crystal, functional, log₁₀ of the permeability Φ in mol/(m·s·Pa^0.5)
hydrogen at 480 °C in tungsten with 11 vacancies per million lattice sites, PBE with harmonic transition-state theory and trapping, -15.10